According to transition-state theory on rev-vdW-DF2//r2SCAN+rVV10, the etch step (*O)Si(OH)3 + HCOOH(g) → *OH + Si(OCHO)(OH)3(g) (HCOOH breaking the last Si-O back bond; once the site has reacted with 2 H2O) on noncrystalline SiO2 surface with 4.1 OH per 100 Å² (at the Si that starts bonded to O at 1.61, O at 1.61, O at 1.63 and O at 1.65 Å, whose 1.63 Å bond breaks, 1.45 nm² cell) (remark: r2SCAN+rVV10 missed its lab check on barriers; a higher saddle may lie on the way; one patch of a glass that a learned potential made; one site of one small amorphous model; the products lie above the transition state; the surface is metastable, as it has a lower form) has a log10 reaction rate (s⁻¹ per free site, from gas, 1 Torr, 250 °C) of -8.7, a log10 reaction rate (s⁻¹ per free site, from gas, 1 Torr, 600 °C) of -5.3, a log10 of the rate constant in s⁻¹ for passage from the adsorbed state through the TS at 25 °C of -16.7, a log10 of the rate constant in s⁻¹ for passage from the adsorbed state through the TS at 250 °C of -4.6 and a log10 of the rate constant in s⁻¹ for passage from the adsorbed state through the TS at 600 °C of 1.9.
At the HSE06 on r2SCAN geometries level, an H atom (of a hydroxyl; nearest O at 0.987 and 1.80 Å; its O has Zn at 1.96 Å (which has 5 O), In at 2.14 Å (5 O)) at interstitial H (charge -1; as a hydroxyl; nearest metals Zn at 2.3 Å, In at 2.6 Å, Zn at 2.9 Å, In at 2.9 Å and Ga at 2.9 Å) in amorphous InGaZnO4 with a low mass density of 5.53 g cm⁻³ (remark: such values missed their lab check, which had only other elements; a learned potential made the glass; metals trap two of the electrons, and in HSE06 such forms are almost never as stable as charge +1) shows a ²H C_Q of 0.230 MHz and an electric field gradient asymmetry parameter of 0.04.